Computed values

compound, symmetry, case, method, remark, result
La4N2Se2S, C2/m, "(010) surface, ending in La4N2Se2S over La4N2Se2S, from the bulk band edges", r2SCAN, -, CBM depth below vacuum 2.5 eV
orthorhombic Y3RhSi2(101), "Pnma, No. 62", Y termination above Y and YSi2, r2SCAN, -, mean of the two principal surface stresses (tension positive) 0.0 N/m
Sr2InIrO6, P21/c, "(010) surface, ending in O over O and SrO, from the bulk band edges", HSE06, -, CBM depth below vacuum 4.6 eV
monoclinic Ca3Al2N4, "C2/c, No. 15", -, r2SCAN, -, ΔHf -1.3 eV atom⁻¹
Hf3TiO8, P-1, Nb on Ti's site, HSE06, further charges may be stable, (+/0) level relative to the valence band maximum 3.60 eV; donor ionization energy (+/0) 1.07 eV
monoclinic InGaZnO4 (indium gallium zinc oxide), "P2/m, No. 10", "W_In–Li_Zn, ordered alloy", r2SCAN, -, (2+/+) level relative to the valence band maximum 1.51 eV; (+/0) level relative to the valence band maximum 2.14 eV
rhombohedral BaNiF6 (barium hexafluoronickelate(IV)), "R-3m, No. 166", "(10-10) surface, F (out of 3 F) termination above 2 F (out of 3 F) and BaNi, from the bulk band edges", r²SCAN+U, -, CBM depth below vacuum 7.1 eV
orthorhombic TiGeSe4, "Cmc21, No. 36", -, r²SCAN+rVV10, -, V/N 23 A^3/atom
monoclinic zirconium oxide, -, "V_O defect, lattice site 4e (0.43, 0.17, 0.66), growth environment where the defect forms most readily", r²SCAN with HSE06 band edges, further charges may be stable, formation energy E_f of the defect with charge +2 for a Fermi level at the top of the valence band -6.52 eV; formation energy E_f of the defect with charge +1 for a Fermi level at the top of the valence band -2.97 eV; formation energy E_f of the defect with charge 0 for a Fermi level at the top of the valence band 1.11 eV
tetragonal In4As3Se, "I-42m, No. 121", single barium impurity atom, r²SCAN+rVV10, it replaces In, solution energy E_sol at solute saturation 1.62 eV; volume change 11.5 Å³ per solute atom
alpha-gallium(III) nitride, -, H_i–Al_Ga, HSE06, -, total magnetization for charge state q = +1 0 Bohr magnetons; total magnetization for charge state q = -1 0 Bohr magnetons
SrCa2P2, P-3m1, O on P's site, r²SCAN+rVV10 with HSE06 band edges, -, number of unpaired electrons in the +1 charge state 0.00; number of unpaired electrons in the 0 charge state 1